Calculated properties

r2SCAN+rVV10 predicts that a single Al adatom at an A step (with a square microfacet), with Mg in every second site of its edge, of Al(111) (remark: this method missed its lab check on barriers; the adatom is metastable, as it's lower once it enters or rearranges the surface; the added element's arrangement is assumed) has a diffusion barrier for hops on the terrace above the step of 0.091 eV, an E<sub>d</sub> for hopping along the lower side of the step edge of 0.332 eV, an energy barrier for an adatom at the upper step edge to hop down to the lower terrace of 0.772 eV, a saddle-point energy for hopping down the step relative to the terrace-diffusion saddle point of 0.630 eV, a descent saddle-point energy for the exchange mechanism, relative to the upper-edge adsorption site of 0.103 eV and an excess energy of the exchange-descent transition state over the terrace-diffusion transition state of -0.039 eV.
r2SCAN+rVV10 predicts that a single magnesium adatom at an A-type step, with its square microfacet, on Ir(111) (remark: this method missed its lab check on barriers) has a diffusion barrier for hops on the terrace above the step of 0.122 eV, an E<sub>d</sub> for hopping along the lower side of the step edge of 0.440 eV, an energy barrier for an adatom at the upper step edge to hop down to the lower terrace of 0.188 eV and a saddle-point energy for hopping down the step relative to the terrace-diffusion saddle point of 0.217 eV.